1. Co1 Ni1 O2 [P2/m, no. 10], under biaxial strain of -2.4% in the (001) plane: rigid-ion Morse (force field) (remark: doubtful: it relaxed to a cell whose proportions differ from the given one's by over 8%) volume 9.1 Å³ per atom
2. Cl1 Li1 P1 Y1 [R3m, no. 160], under biaxial strain of +1.5% in the (0001) plane: AM05 hole mass (harmonic mean over directions) 1.907 m_e
3. Au5Sb [R32], +1.6% biaxial strain in the (0001) plane: WC computed band gap 0.00 eV
4. rocksalt HgTe: DFT (LDA) density of states within about 0.2 eV of the Fermi level 0.549 states/eV per atom, mean Fermi velocity 8.940 10⁵ m/s